DFT results

With r2SCAN, we obtain for Ag2ZnI4 (space group I-42m) a net moment of 0.00 μB/atom.
With r²SCAN+rVV10, we obtain for TlLaSe2 (space group R-3m) a net moment of 0.00 μB/atom.
Calculations on MnP-type RhSb with r2SCAN yield a net moment of 0.00 μB/atom.